{"compound": "HfO₂(1̄11) (monoclinic, clean surface)", "system": "surface O atom (bonded to 2 Hf, and to Ga of the adsorbate; level with the adsorbate-free surface's top heavy atom) beside intact adsorbed GaEt3, adsorbed at a surface density of 0.76 × 10¹⁴ per cm²", "method": "PBEsol ΔSCF on r²SCAN+rVV10 geometries", "remark": "its lab check passed, but had no case like this", "core-level O 1s binding energy (from the vacuum level of the adsorbate-free surface, calibrated to one measured line) [eV]": 535.06, "core-level O 1s binding-energy shift (relative to the substrate's own line) [eV]": -0.59}
{"compound": "hydroxylated α-Al2O3(0001), with 15.3 bridging OH per nm²", "system": "surface O atom (bonded to H and 2 Al, and to Ga of the adsorbate; donating 2 H bonds to O; level with the adsorbate-free surface's top heavy atom) beside intact adsorbed GaCl, coverage 0.73 per nm²", "method": "PBEsol ΔSCF on r²SCAN+rVV10 geometries", "remark": "its lab check passed, but had no case like this; partly dissociated, with a bond stretched by over 18%", "core-level O 1s binding energy (from the vacuum level of the adsorbate-free surface, calibrated to one measured line) [eV]": 535.69, "core-level O 1s binding-energy shift (relative to the substrate's own line) [eV]": 1.34}